Simulation summary

Q: What does r²SCAN+rVV10 give for a MgB₂(101̄1)/SrS(100) stack?
A: The shortest distance across is 2.03 Å and the interface dipole is 1.46 eV.

Q: What does r²SCAN with HSE06 band edges give for the interface between Be and Si(100)?
A: The electron barrier is 0.563 eV and the hole barrier is 0.556 eV.
In experiments on Be on Si, the Schottky barrier for electrons is 0.75 eV (lightly doped n-type, diode saturation current) and the Schottky barrier for holes is 0.56 eV (p-type).